* NaCl-type protactinium monocarbide: r2SCAN+rVV10 incompressibility 182 GPa
* HgMn2Ti3 [P4/mmm, #123]: r2SCAN meta-GGA incompressibility 90 GPa
* AuRu2Zr [P4/mmm, #123]: r2SCAN meta-GGA incompressibility 223 GPa
* Li4Ni3Sn3Sb2O16 [Cm]: r2SCAN+U incompressibility 134 GPa
* Hf3Sc2Ge4 [Pnma, #62]: r2SCAN meta-GGA incompressibility 114 GPa
* Sn2Pd3As [Cmc21, #36]: r2SCAN meta-GGA incompressibility 116 GPa
* Sn3Pd4Sr2 [P-62m, #189]: r2SCAN meta-GGA incompressibility 74 GPa
* FeMnLaGe2 [I-4m2, #119]: r2SCAN meta-GGA incompressibility 86 GPa
* BaGe3 [P63/mmc, #194]: r2SCAN meta-GGA incompressibility 36 GPa
* LiRbO [Pnma, #62]: r2SCAN meta-GGA incompressibility 34 GPa
* Ga4CuCa [Cmcm, #63]: r2SCAN meta-GGA incompressibility 69 GPa
* Fe6BP [C2, #5]: r2SCAN meta-GGA incompressibility 184 GPa
* Fe3Co4Si [I4/mmm]: r2SCAN meta-GGA incompressibility 209 GPa
* Cr2BaO4 [Pmmn, #59]: r2SCAN+U incompressibility 129 GPa
* CoTiGe [P-62m, #189]: r2SCAN meta-GGA incompressibility 168 GPa
* In2Zn5S8 [I-4m2, #119]: r2SCAN meta-GGA incompressibility 59 GPa
* Fe2Co5Si [Pbam]: r2SCAN meta-GGA incompressibility 200 GPa
* NbKSe3 [P21/c, #14]: r2SCAN+rVV10 incompressibility 18 GPa
* ZrSe2S [P21/m, #11]: r2SCAN+rVV10 incompressibility 41 GPa
* Cu3Ni2Ba [P6/mmm, #191]: r2SCAN meta-GGA incompressibility 97 GPa
* Ga3Na3Te2O12 [Ia-3d, #230]: r2SCAN meta-GGA incompressibility 114 GPa
* orthorhombic ZnSiN2 [Pna21]: r2SCAN meta-GGA incompressibility 214 GPa
* ZnSrB2O5 [C2, #5]: r2SCAN meta-GGA incompressibility 68 GPa
* La2Sr2O5 [C2/c, #15]: r2SCAN meta-GGA incompressibility 97 GPa